DFT results

orthorhombic NaAlF4 (sodium aluminum fluoride) (space group No. 63) was studied in DFT-HSE06, where its calculated band gap equals 9.19 eV.

monoclinic Ca3Fe2TiO8 (calcium iron titanium oxide) (space group No. 4) was studied in DFT-HSE06, where its calculated band gap equals 3.53 eV.